Calculated properties

Calculations on the silver bismuth fluoride AgBiF4 in P4/mmm (start: HSE06) with G0W0@HSE06 (with r²SCAN's spin-orbit coupling added) yield a lowest direct HSE06+G0W0 bandgap with SOC of 5.12 eV and a difference between the lowest direct and fundamental band gaps (E_dir − E_g) from G₀W₀ on top of HSE06, including SOC of 0.07 eV.
Calculations on Ag3PTe4 in Pmn2_1 (start: HSE06) with G0W0@HSE06 (with r²SCAN's spin-orbit coupling added) yield a lowest direct HSE06+G0W0 bandgap with SOC of 0.72 eV and a difference between the lowest direct and fundamental band gaps (E_dir − E_g) from G₀W₀ on top of HSE06, including SOC of 0.00 eV.
With G0W0@HSE06 (with r²SCAN's spin-orbit coupling added), we obtain for the bismuth molybdenum oxide Bi6MoO12 in R-3 (start: HSE06) a lowest direct HSE06+G0W0 bandgap with SOC of 3.24 eV and a difference between the lowest direct and fundamental band gaps (E_dir − E_g) from G₀W₀ on top of HSE06, including SOC of 0.38 eV.
Calculations on W2NCl9 in P2_1/c (start: HSE06) with G0W0@HSE06 (with r²SCAN's spin-orbit coupling added) yield a lowest direct HSE06+G0W0 bandgap with SOC of 3.15 eV and a difference between the lowest direct and fundamental band gaps (E_dir − E_g) from G₀W₀ on top of HSE06, including SOC of 0.00 eV.